DFT results

MgAuZn2Se4 in I-42m by HISS (remark: without LO-TO splitting) => top zone-centre optical mode 280 cm-1
GaInMg4P2N8 in Pm by r2SCAN => calculated direct gap E_g,dir 2.728 eV
HfZnO3 in R3c by r2SCAN => reciprocal of the direction-averaged inverse hole effective mass 2.720 m_0
PtPd3Ba4Te4 in C2 by HSE06 => volume per atom 29.3 Å³/atom
Au6Nb2Ta in R-3m, at 4 gigapascals by r2SCAN => volume per atom 16.9 Å³/atom
Zn2CdMgBa2Se6 in C2/m by LDA (remark: doubtful) => reciprocal of the direction-averaged inverse hole effective mass 0.431 m_0
TiZrBe4 in Immm, (001) biaxial strain, ε = +0.5% by HISS => volume per atom 12.4 Å³/atom
MgYAuGa in F-43m by PBEsol => minimum optical phonon frequency ω_min at the Γ point (imaginary modes negative) 87.00 cm-1, electron-phonon mass enhancement parameter λ 0.380, mean free path of electrons at 300 K 9.958 nm